formula  space group  system  experiment  functional  remark  result
In3PAs2  I-4m2, #119  -  -  SevenNet-0+D3(BJ) (machine-learned potential)  without LO-TO splitting  top optical phonon 302 cm-1
Cu2SiS2Te  Imm2  -  -  PET-OMAD-S (machine-learned potential)  -  energy of formation -0.33 eV/atom
bismuth sulfide  P21/m, #11  -  Bi2S3 (Pnma): smallest direct gap 1.7 eV (electrodeposited film)  DD-r2SCANH  -  theoretical smallest direct gap 1.832 eV
PdNi3  I4/mmm, #139  -  -  PET-OMat-S (machine-learned potential)  without LO-TO splitting  top optical phonon 264 cm-1
LaBiIn2O6  Pmn21  -1% biaxial strain in the (010) plane  -  PET-OMAD-S (machine-learned potential)  -  volume 13.8 Å³/atom
Sr2GeO2Te2  C2/m, #12  under 6 GPa  -  DFT-HSE06  -  theoretical band gap 1.42 eV
W2MoSi2  P4/mbm, #127  -  -  DFT (LDA)  -  energy of formation -0.12 eV/atom
Sr4N2HCl  R-3m, #166  -  -  PET-OMAD-S (machine-learned potential)  without LO-TO splitting  top optical phonon 775 cm-1
CaNi2GeSi  P4/nmm, #129  -  -  DFT-HSE06  -  density of states within about 0.2 eV of the Fermi level 0.357 states/eV per atom
VZr2S3Se3  R3, #146  -  -  r2SCAN+D3(BJ)  -  volume 22.3 Å³/atom
In3AlP4  R-3m  -  -  MS-B86bl  doubtful: it includes the strain energy of another functional's geometry  energy of formation -0.03 eV/atom
C4H10N4Te2  P-1  at 4 GPa  -  rVV10  -  theoretical smallest direct gap 1.588 eV
Ca4SbBr5  C2/m, #12  +3% uniaxial deformation along [010], cell otherwise fixed  -  DFT-r2SCAN  -  mean electron mass 0.52 m_e
Pb2CaNBi  P4/mmm, #123  -  -  BEEF-vdW  -  energy of formation -0.10 eV/atom
wurtzite aluminum phosphide  P63mc, #186  (0001) in-plane biaxial strain of -0.75%  unstrained AlP (zincblende, F-43m): static permittivity 9.8  DFT (LDA)  -  static permittivity 10.6
Hf2ZrNi4Sb4  I-42m, #121  -  -  DFT-HSE06  doubtful  hole mass (harmonic mean over directions) 0.527 m_e